DFT results

When an oxygen–hafnium divacancy (V_O–V_Hf) in monoclinic HfO2 (charge -3, spin 1/2, on the O site with 3 Hf at a mean 2.08 Å, about C1 symmetry, nucleus: Hf with 7 O at 2.05 to 2.25 Å, 3.37 Å from the atom with the most spin) is calculated with DFT-HSE06 (remark: hardly checked against measurements for such a metal; the orbital term is left out, and may be large; the isotropic part lacks core polarization), the isotropic component of the ¹⁷⁷Hf hyperfine tensor is 23.2 MHz and the dipolar ¹⁷⁷Hf hyperfine coupling constant T (A∥ = a_iso + 2T) is -0.51 MHz.